Computed values

Crystal; Space group; Theory; Highest zone-centre vibration of the computed cell [cm⁻¹]
tetragonal Hf4SbAs3Bi4; I4mm; PBEsol; 188.5